We ran HSE06 on Pt replacing Ga in β-gallium(III) oxide (on the 4i site with 6 O neighbours at a mean 2.00 Å) and found that its distance from the Pt atom to its nearest neighbour, O (charge +2) is 1.93 Å, its displacement of the Pt atom from the lattice site (charge +2) is 0.06 Å, its distance from the Pt atom to its nearest neighbour, O (charge +1) is 1.99 Å, its displacement of the Pt atom from the lattice site (charge +1) is 0.08 Å, its distance from the Pt atom to its nearest neighbour, O (charge 0) is 2.00 Å and its displacement of the Pt atom from the lattice site (charge 0) is 0.06 Å.
We ran r2SCAN on Pt at an interstitial site in t-zirconium dioxide and found that its distance from the Pt atom to its nearest neighbour, O (charge +5) is 1.96 Å and its distance from the Pt atom to its nearest neighbour, O (charge 0) is 1.98 Å.
When Pt replacing Ta in B-tantala is calculated with r2SCAN, the distance from the Pt atom to its nearest neighbour, O (charge -3) is 1.98 Å and the displacement of the Pt atom from the lattice site (charge -3) is 0.26 Å.
We ran DD-RSH-CAM on Pt replacing Al in rhombohedral LAO (remark: this charge state isn't settled) and found that its distance from the Pt atom to its nearest neighbour, O (charge 0) is 1.99 Å, its displacement of the Pt atom from the lattice site (charge 0) is 0.00 Å, its distance from the Pt atom to its nearest neighbour, O (charge -1) is 2.13 Å, its displacement of the Pt atom from the lattice site (charge -1) is 0.00 Å, its distance from the Pt atom to its nearest neighbour, O (charge -3) is 1.94 Å and its displacement of the Pt atom from the lattice site (charge -3) is 1.05 Å.
We ran r2SCAN on Pt replacing Ti in rutile titanium dioxide (space group P42/mnm, tetragonal) and found that its distance from the Pt atom to its nearest neighbour, O (charge -1) is 2.02 Å, its displacement of the Pt atom from the lattice site (charge -1) is 0.00 Å, its distance from the Pt atom to its nearest neighbour, O (charge -2) is 2.03 Å and its displacement of the Pt atom from the lattice site (charge -2) is 0.01 Å.
When Pt replacing Mg in periclase (magnesium oxide) is calculated with r2SCAN, the distance from the Pt atom to its nearest neighbour, O (charge +2) is 2.04 Å, the displacement of the Pt atom from the lattice site (charge +2) is 0.02 Å, the distance from the Pt atom to its nearest neighbour, O (charge -1) is 2.25 Å, the displacement of the Pt atom from the lattice site (charge -1) is 0.00 Å, the distance from the Pt atom to its nearest neighbour, O (charge -2) is 2.03 Å and the displacement of the Pt atom from the lattice site (charge -2) is 0.87 Å.
When Pt replacing Al in alpha-aluminum oxide (space group R-3c, rhombohedral) is calculated with DD-RSH-CAM, the distance from the Pt atom to its nearest neighbour, O (charge +3) is 1.91 Å, the displacement of the Pt atom from the lattice site (charge +3) is 0.13 Å, the distance from the Pt atom to its nearest neighbour, O (charge +2) is 1.89 Å, the displacement of the Pt atom from the lattice site (charge +2) is 0.10 Å, the distance from the Pt atom to its nearest neighbour, O (charge +1) is 1.97 Å and the displacement of the Pt atom from the lattice site (charge +1) is 0.09 Å.
When Pt replacing Ga in indium gallium zinc oxide (space group R3m, rhombohedral) is calculated with DD-RSH-CAM, the distance from the Pt atom to its nearest neighbour, O (charge +2) is 1.87 Å, the displacement of the Pt atom from the lattice site (charge +2) is 0.09 Å, the distance from the Pt atom to its nearest neighbour, O (charge +1) is 1.97 Å, the displacement of the Pt atom from the lattice site (charge +1) is 0.01 Å, the distance from the Pt atom to its nearest neighbour, O (charge 0) is 1.99 Å and the displacement of the Pt atom from the lattice site (charge 0) is 0.22 Å.
We ran HSE06 on Pt on Y's site in cubic Y2O3 (space group Ia-3) (on the 24d site with 6 O neighbours at a mean 2.28 Å) and found that its distance from the Pt atom to its nearest neighbour, O (charge 0) is 2.05 Å, its displacement of the Pt atom from the lattice site (charge 0) is 0.14 Å, its distance from the Pt atom to its nearest neighbour, O (charge -1) is 2.00 Å, its displacement of the Pt atom from the lattice site (charge -1) is 0.85 Å, its distance from the Pt atom to its nearest neighbour, O (charge -3) is 2.01 Å and its displacement of the Pt atom from the lattice site (charge -3) is 1.33 Å.